{"formula": "gas-phase abstraction from CoCl2 by CH3 to form CoCl and CH3Cl", "xc": "PW6B95-D3(BJ)//ωB97X-D3(BJ)", "remark": "the same calculation in ωB97M-V missed its lab check on activation energies; the saddle lies below the separated products; part of the path wasn't followed, so the barrier may be higher", "transition-state enthalpy at 298 K (relative to the separated reactants, triplet path) [kJ/mol]": 2.3}
{"formula": "amorphous-phase CoSi", "case": "melt-quenched", "xc": "LDA on PBEsol geometries", "remark": "a learned potential made the glass", "density of states at the Fermi level [states/(eV atom)]": 0.56, "energy above the P213 crystal [eV/atom]": 0.273}